DFT results

Q: What does DFT (r2SCAN) give for Y₃Zn₂CdIn₆ (space group C2/m) (uniaxial [010] strain of +1%)?
A: The density of states within about 0.4 eV of the Fermi level is 0.336 states/eV per atom, the energy relative to the unstrained cell is 0.725 meV/atom and the uniaxial stress, positive in tension is 1.023 GPa.

Q: What does r²SCAN+rVV10 give for Ta₄Se₃S₅ (space group P3m1)?
A: The density of states within about 0.4 eV of the Fermi level is 0.455 states/eV per atom.